First-principles data

With r2SCAN+rVV10, we obtain for the reaction GeH2(g) + H* → GeH3* (insertion in a surface bond) at a surface Ge atom next to Ge on H-covered Si(001)-2×1 (2.36 nm² cell) a d(Ge–Ge) at the TS (bond formed) of 2.76 Å, a transition-state interatomic distance of the Ge–H bond made in the reaction of 1.60 Å, a R(Ge-H) in the transition-state geometry, bond broken of 1.96 Å and a νi(TS), lower bound of 82 cm^-1.